Crystal  Symmetry  Case  Method  Remark  Result  measured
BiFeO3  R-3c  -  PBEsol  -  density of states within about 0.4 eV of the Fermi level 0.624 states/eV per atom; spin polarisation near the Fermi level -60.31 %; largest spin moment on one atom 2.734 μB  BiFeO3 (perovskite, R3c): ordered moment = 3.7 μB (for Fe, neutron diffraction)
akimotoite (magnesium metasilicate)  -  Pd substituting for Mg (Pd$_\text{Mg}$), 1 in 8  mBEEF  -  net spin moment of the cell 1.999 μB; largest spin moment on one atom 1.374 μB  -
Ag2In2SiS6  Cc  neutral S vacancy (site 1 of 6), 44-atom cell  HSE06  -  computed widest gap near the Fermi level 2.379 eV; computed gap between filled and empty levels 2.379 eV  undoped Ag2In2SiS6 (monoclinic, Cc): band gap = 2.41 eV
AgZr$_{2}$Hf  P4/mmm, No. 123  (110) slab, 8.9 Å film  r2SCAN+D3(BJ)-ATM  -  density of states within about 0.2 eV of the Fermi level 1.145 states/eV per atom  -
AuZrHf$_{2}$N  P4/mmm, No. 123  -  r²SCAN  -  transverse speed of sound in a polycrystal 2.635 km/s; elastic Debye temperature 339.6 K  -
ScPoBr  Pmmn, No. 59  2D form, 1 layer  BEEF-vdW  -  electron affinity 4.66 eV  -
Al2AsSb  R-3m  Sn substituting for Sb, 1 in 13  PET-MAD-S 1.6 (machine-learned potential)  -  substitution energy 0.36 eV  -
SnSeO$_{5}$  C2/c, No. 15  -  HSE06  -  electron effective mass 0.42 m_e  -
ordered CaGa$_{1.5}$Al$_{0.5}$  Cm, No. 8  (010) slab, 9.0 Å film  PBEsol  -  density of states within about 0.2 eV of the Fermi level 0.527 states/eV per atom  -
SrRhNiGa2  I-4m2  neutral C interstitial, 25-atom cell  r²SCAN  -  largest shift of a host atom 0.362 Å  -
AlCaF$_{6}$  Fm$\bar{3}$m, No. 225  -  PBEsol  without LO-TO splitting  highest zone-center phonon 593 cm-1  -
ZnCd$_{5}$S$_{4}$Se$_{2}$  Cm, No. 8  neutral Cd-site vacancy (V$_\text{Cd}$) (site 4 of 5), 24-atom cell  HSE06  -  computed widest gap near the Fermi level 1.613 eV; computed gap between filled and empty levels 0.000 eV; largest spin moment on one atom 0.334 μB  -